Calculated properties

| Formula | Symmetry | Case | Method | Remark | Result | observed |
|---|---|---|---|---|---|---|
| SnTaSe4 | #10 | 2D sheet, 1-layer-thick film | r²SCAN | - | calculated energy band gap 0.0 eV | - |
| YGdGe2 | #38 | - | LDA+U | - | net spin moment 1.8 μB per atom | - |
| ordered In0.5Al0.5N | #156 | - | PET-OMat-S (machine-learned potential) | - | frequency of the highest optical mode at Γ in the computed cell 693.9 cm^-1 | - |
| CuAl | #166 | neutral V_Al defect, Al-rich limit, 32-atom supercell | PET-MAD-S 1.6 (machine-learned potential) | - | energy of formation 1.1 eV | - |
| Cu3Al | Pmmn | - | r2SCAN+rVV10 | doubtful: it includes the strain energy of another functional's geometry | formation enthalpy -0.2 eV per atom | Cu3Al (phase not stated): formation enthalpy = -16.8 kcal/mol (298 K) |
| In3GaSb4 | Cm | (010) surface, 11.5 Å film | vdW-DF-cx | - | conduction band minimum below the vacuum level 3.9 eV | - |
| zirconium(IV) telluride | #164 | Br_Te defect, 5.56% Br doping, -0.75% biaxial strain in the (0001) plane | PBE+D3(BJ) | doubtful: the k-mesh, or the interpolation on it, may be too coarse | density of states within about 0.4 eV of the Fermi energy 0.371 states/eV per atom | - |
| LiSi2N3 | - | (110) slab, thickness ≈ 9 Å, indices referred to the ordered cell, Na substituted for the outermost Li | WC | - | conduction band minimum below the vacuum level 1.2 eV | - |
| Sc5YN6 | #164 | - | r²SCAN | - | density of states within about 0.4 eV of the Fermi energy 0.014 states/eV per atom | - |
| CoKO2 | #82 | neutral V_O defect, 32-atom simulation cell | GGA-PBE | - | net magnetic moment of the simulation cell (spin only) 0.070 Bohr magnetons; maximum site-projected spin moment 2.214 Bohr magnetons | - |
| ordered Na0.5Li0.5H | #123 | - | GGA-PBEsol | - | frequency of the highest optical mode at Γ in the computed cell 1012 cm^-1; mixing energy relative to LiH and NaH in the Fm-3m structure 65.34 meV/atom | - |
| 3C-carborundum | #216 | - | GGA-PBEsol | - | B_0 223 GPa | bulk modulus = 224 GPa (β (cubic)) |
| 3R-gallium monoselenide | - | neutral Se_i defect, +2% biaxial (0001) strain, 64-atom supercell, Se-rich conditions | PET-MAD-S 1.6 (machine-learned potential) | doubtful: it includes the strain energy of another functional's geometry | energy of formation 1.1 eV | - |
| NiCo4Si10 | #12 | neutral V_Si defect (site 3 of 5), 45-atom simulation cell | vdW-DF-cx | - | density of states within about 0.4 eV of the Fermi energy 0.328 states/eV per atom | - |
| rutile-type calcium dibromide(001) | - | 6.6 Å thick film | GGA-PBE | - | ionisation energy 6.2 eV | - |
| Al2GaLuO6 | #146 | neutral V_Al defect (site 2 of 2), 40-atom simulation cell | SCAN | - | net magnetic moment of the simulation cell (spin only) 3 Bohr magnetons; maximum site-projected spin moment 0.407 Bohr magnetons | - |
| LiNbO3-type FeGaO3 | #161 | - | GGA-PBE | not the ground state | maximum site-projected spin moment 3.980 Bohr magnetons | FeGaO3 (Pc2_1n, Pna21): ordered moment = 4.5 μB (for Fe, Fe2 site) |
| RbCs5Cl6(10-10) | #164 | 8.4 Å thick film | HSE06@PBE | - | ionisation energy 6.4 eV | - |
| Si3Ge2Sn | #156 | - | GGA-PBE | doubtful: so small a gap may close between the k-points | calculated energy band gap 0.0 eV | - |
| ordered Hf0.5Ti0.5O2 | #88 | - | GGA-PBEsol | - | static ε_r 31 | Hf0.5Ti0.5O2 (phase not stated): static permittivity = 34.6 (ceramic, furnace-cooled (low) form) |
| CdAl2 | - | (100) film, about 7 Å thick ({110} on the underlying cubic axes), with Li for the outermost Cd | GGA-PBEsol | - | WF 3.8 eV | - |
| InSc2N3 | #47 | - | HSE06 | - | calculated energy band gap 1.8 eV | - |
| orthorhombic nickel monogermanide(010) | - | 5.2 Å thick film | GGA-PBEsol | - | density of states within about 0.2 eV of the Fermi energy 0.493 states/eV per atom | - |
| PdPtGeSi(010) | #26 | 6.1 Å thick film | GGA-PBEsol | - | WF 4.4 eV | - |
| Nb3Zr2HfN6 | #6 | neutral H_i defect, 24-atom simulation cell | GGA-PBE | - | density of states within about 0.4 eV of the Fermi energy 0.285 states/eV per atom | - |
| cubic boron nitride(110) | - | 3.8 Å thick film | HSE06@PBE | - | calculated energy band gap 1.9 eV | bulk BN (cubic, F-43m): band gap = 6.4 eV |
| NiHfSi2 | #31 | - | WC | - | density of states within about 0.2 eV of the Fermi energy 0.294 states/eV per atom | - |
| ordered Sn0.25Si0.75C | #160 | - | r²SCAN | - | hole effective mass m_h* harmonically averaged over directions 0.541 m_0 | - |
| SrAl4 | I4/mmm | - | PW91 | - | density of states within about 0.4 eV of the Fermi energy 0.287 states/eV per atom | - |
| PdPtFe2(110) | #47 | 6.5 Å thick film | GGA-PBEsol | - | mean NN distance 2.595 Å; slab thickness d between the centres of the outermost atoms 4.364 Å; minimum atomic pair distance r_min 2.580 Å | - |
| ordered Ge0.25Si0.75O2(100) | #65 | 9.1 Å thick film | GGA-PBE | - | ionisation energy 7.7 eV | - |
| ordered InP0.5Sb0.5(11-20) | #160 | 4.4 Å thick film | RPBE | doubtful: it includes the strain energy of another functional's geometry | specific surface energy 0.2 J/m^2 | - |